chalcopyrite beryllium silicon nitride (I-42d, No. 122) by DFT-r2SCAN → net moment 0.00 μB per atom
trigonal Li6AlCl9 (P-31m) by r²SCAN+rVV10 → net moment 0.00 μB per atom
KAg5Te3 (P42/mnm) by r²SCAN+rVV10 → net moment 0.00 μB per atom
GeIn<sub>2</sub>S<sub>5</sub> (P-1, No. 2) by r²SCAN+rVV10 → net moment 0.00 μB per atom
BaFS<sub>2</sub>Sb (Pnma, No. 62) by HSE06+D3 → net moment 0.00 μB per atom
Cr<sub>2</sub>Ir<sub>3</sub>Ti (I4<sub>1</sub>/amd, No. 141) by DFT-r2SCAN → net moment 0.00 μB per atom
NiO<sub>4</sub>Sr<sub>2</sub> (R32, No. 155) by r²SCAN+U → net moment 0.00 μB per atom
CaLiP (P6<sub>3</sub>/mmc, No. 194) by LAK → net moment 0.00 μB per atom
Au2SbI (C2/m) by r²SCAN+rVV10 → net moment 0.00 μB per atom
O<sub>4</sub>PdRu<sub>2</sub> (P-1, No. 2) by DFT-r2SCAN → net moment 0.00 μB per atom
cubic CuLaO<sub>3</sub> by r²SCAN+U → net moment 0.00 μB per atom
AsF<sub>5</sub>Sr<sub>2</sub>Ti<sub>2</sub> (P2/c, No. 13) by r²SCAN+U → net moment 0.00 μB per atom
ScTe<sub>3</sub>Y (P6<sub>3</sub>/mmc, No. 194) by r²SCAN+rVV10 → net moment 0.00 μB per atom
CsMn2SbBr2 (P-42m) by r²SCAN+rVV10 (remark: the magnetic order is undecided) → net moment 0.14 μB per atom
In<sub>3</sub>O<sub>6</sub>W (P-1, No. 2) by DFT-r2SCAN → net moment 0.00 μB per atom
BHf<sub>3</sub>N<sub>5</sub> (Pnma, No. 62) by DFT-r2SCAN → net moment 0.00 μB per atom
CuNi2CrO6 (P-1) by r²SCAN+U → net moment 0.00 μB per atom
Ag2ZnRuO4 (C2/m) by DFT-r2SCAN → net moment 0.25 μB per atom
CaIr<sub>2</sub>O<sub>5</sub> (P4/mmm, No. 123) by DFT-r2SCAN → net moment 0.00 μB per atom
Mn<sub>3</sub>N<sub>5</sub>Ti<sub>5</sub> (P4/mmm, No. 123) by DFT-r2SCAN → net moment 0.00 μB per atom
Ag<sub>2</sub>CuHf (P4, No. 75) by DFT-r2SCAN (remark: the magnetic order is undecided) → net moment 0.02 μB per atom
MnPtRh (Pmm2, No. 25) by DFT-r2SCAN → net moment 0.53 μB per atom
HfO<sub>5</sub>Y<sub>2</sub> (C2/m, No. 12) by DFT-r2SCAN → net moment 0.00 μB per atom
InNZn<sub>2</sub> (R-3m, No. 166) by DFT-r2SCAN → net moment 0.00 μB per atom
Al<sub>2</sub>HfSe<sub>5</sub> (Pnma, No. 62) by r²SCAN+rVV10 → net moment 0.00 μB per atom
BiGeS<sub>4</sub> (P-1, No. 2) by DFT-r2SCAN → net moment 0.00 μB per atom
B5C36N5 (P1) by DFT-r2SCAN → net moment 0.00 μB per atom
B<sub>2</sub>Fe<sub>3</sub>O<sub>6</sub> (Pnnm, No. 58) by r²SCAN+U → net moment 0.00 μB per atom
molybdenum(III) bromide (P6<sub>3</sub>/mcm, No. 193) by r²SCAN+U+rVV10 → net moment 0.00 μB per atom
AgF<sub>14</sub>Fe<sub>4</sub> (C2/c, No. 15) by r²SCAN+U → net moment 0.00 μB per atom
Cr5Si3 (I4/mcm) by DFT-r2SCAN → net moment 0.00 μB per atom
O<sub>6</sub>ScTi<sub>3</sub> (C2/m, No. 12) by r²SCAN+U → net moment 0.10 μB per atom